First-principles data

- the reaction WOI4* → WI4* + O* on W(110): rev-vdW-DF2 (remark: this method missed its lab check; no saddle, as the path falls straight to the products; a reactant or product has no intact minimum; further bonds break past the saddle) barrier along the proposed path, relative to the gas-phase reactant -7.24 eV
- RhCl(CO)2* → Rh(CO)2* + Cl* on Rh(111) precovered with 6.0 Cl/nm², 1.01 nm² of surface per periodic cell: RPBE//rev-vdW-DF2 (remark: any barrier to entering the layer is left out; no saddle, and the path may rise further) barrier along the proposed path, relative to the gas-phase reactant 1.57 eV
- the reaction SiH2(CH3)2* → SiH2CH3* + CH3* on Ir(111): optB88-vdW//rev-vdW-DF2 (remark: the same calculation in rev-vdW-DF2 missed its lab check; it probably has a faster way to split; no saddle was found on the path; a reactant or product has no intact minimum; further bonds break past the saddle) barrier along the proposed path, relative to the gas-phase reactant -0.40 eV
- surface reaction BBr3_ads → BBr2_ads + Br_ads on single-crystal Mo(321): rev-vdW-DF2 (remark: this method missed its lab check; no saddle, as the path falls straight to the products; a reactant or product has no intact minimum; further bonds break past the saddle) barrier along the proposed path, relative to the gas-phase reactant -2.98 eV
- reaction O2* → 2 O* on Ru(0001) precovered with 2.0 tmm per nm², 1.02 nm² cell, tmm: trimethylenemethane: optB88-vdW//rev-vdW-DF2 (remark: the same calculation in rev-vdW-DF2 missed its lab check on clean surfaces' barriers; any barrier to entering the layer is left out; no saddle, as the path falls straight to the products; the top lies below the separated reactants or products) barrier along the proposed path, relative to the gas-phase reactant -2.52 eV
- breakup of surface-bound O2 into 2 adsorbed O on CoSi2(111) terminated by Si: rev-vdW-DF2 (remark: this method missed its lab check; it probably has a faster way to split; no saddle, as the path falls straight to the products; a reactant or product has no intact minimum) barrier along the proposed path, relative to the gas-phase reactant -2.12 eV
- Al(C2H5)3* → Al(C2H5)2* + C2H5* on Al-terminated Al3Ti(110): optB88-vdW//rev-vdW-DF2 (remark: the same calculation in rev-vdW-DF2 missed its lab check; it probably has a faster way to split; no saddle, as the path falls straight to the products; a reactant or product has no intact minimum; further bonds break past the saddle) barrier along the proposed path, relative to the gas-phase reactant -1.09 eV
- reaction TaCp(CO)4* → TaCp(CO)3* + CO* on Si-terminated TaSi2(10-12): rev-vdW-DF2 (remark: this method missed its lab check; no saddle, and the path may rise further) barrier along the proposed path, relative to the gas-phase reactant -0.97 eV
- elementary step Al(C2H5)3* → Al(C2H5)2* + C2H5* over the Al termination of RuAl(100) covered by an additional 14.9 Al atoms per nm², 1.07 nm² of surface per periodic cell: r²SCAN+rVV10//rev-vdW-DF2 (remark: the same calculation in rev-vdW-DF2 missed its lab check on clean surfaces' barriers; the layer is metastable; no saddle, as the path falls straight to the products) barrier along the proposed path, relative to the gas-phase reactant -1.41 eV
- surface reaction TaI5(a) → TaI4(a) + I(a) on the N termination of ε-TaN(10-11): rev-vdW-DF2 (remark: this method missed its lab check; it probably has a faster way to split; no saddle, as the path falls straight to the products; a reactant or product has no intact minimum; further bonds break past the saddle) barrier along the proposed path, relative to the gas-phase reactant -5.07 eV
- elementary step CoH(PF3)4* → Co(PF3)4* + H* at the Co/Si-terminated (100) surface of CoSi: RPBE//rev-vdW-DF2 (remark: no saddle was found on the path) barrier along the proposed path, relative to the gas-phase reactant 0.86 eV
- SiH3I* ⟶ SiH3* + I* at the Si-terminated (011) facet of RhSi (MnP structure type, lattice constants b < a < c): optB88-vdW//rev-vdW-DF2 (remark: the same calculation in rev-vdW-DF2 missed its lab check; no saddle was found on the path) barrier along the proposed path, relative to the gas-phase reactant -0.58 eV
- the reaction Al(CH3)Cl2* → AlCl2* + CH3* on Ni(111): r²SCAN+rVV10//rev-vdW-DF2 (remark: the same calculation in rev-vdW-DF2 missed its lab check; no saddle, as the path falls straight to the products) barrier along the proposed path, relative to the gas-phase reactant -1.95 eV
- reaction Al(CH3CH(CH2)CH3)3* → Al(CH3CH(CH2)CH3)2* + CH3CH(CH2)CH3* on Al-terminated θ-CuAl2(001): RPBE//rev-vdW-DF2 (remark: no saddle, as the path falls straight to the products) barrier along the proposed path, relative to the gas-phase reactant 0.61 eV
- the reaction I2* → 2 I* on Si-terminated PtSi(011) (axes b < a < c): r²SCAN+rVV10//rev-vdW-DF2 (remark: the same calculation in rev-vdW-DF2 missed its lab check; no saddle, as the path falls straight to the products; a reactant or product has no intact minimum) barrier along the proposed path, relative to the gas-phase reactant -2.83 eV
- decomposition of adsorbed Al(CH3)3 to adsorbed Al(CH3)2 and adsorbed CH3 on Al/Ir-terminated IrAl(110): rev-vdW-DF2 (remark: this method missed its lab check; the path may not begin at the reactant's pose; no saddle was found on the path) barrier along the proposed path, relative to the gas-phase reactant -1.81 eV